First-principles data

| formula | symmetry | case | functional | remark | result |
|---|---|---|---|---|---|
| diselenium pentoxide | P2_1/c, monoclinic | electron carriers | HSE06 + SOC | - | thermoelectric power (TEP) at 300 K with doping of 1e+18 per cubic centimetre -662 μV/K; thermoelectric power (TEP) at 300 K with doping of 1e+19 per cubic centimetre -464 μV/K; thermoelectric power (TEP) at 300 K with doping of 1e+20 per cubic centimetre -270 μV/K; thermoelectric power (TEP) at 300 K with doping of 1e+21 per cubic centimetre -97 μV/K |
| Sn2CaBa3 | Ibam, orthorhombic | - | r2SCAN | - | electronic dielectric constant 14.7; ionic dielectric constant 14.9; index of refraction (n) 3.83; birefringence magnitude 0.135; reflectance in the transparent region below the gap 0.343; electronic polarizability αe 50.4 Å³ per formula unit |
| ZnInAlS4 | I-4 | - | r2SCAN | signs depend on the cell's orientation | piezoelectric strain constant d14 5.9 pC/N; piezoelectric strain constant d15 2.1 pC/N; piezoelectric strain constant d31 1.8 pC/N; piezoelectric strain constant d36 7.8 pC/N |
| BiMnO5P | P2_1/c, monoclinic | for T = 300 K | r2SCAN+U | - | phonon frequency at which cumulative κ_lat reaches 50% of the total 41 cm-1; phonon frequency at which cumulative κ_lat reaches 90% of the total 191 cm-1 |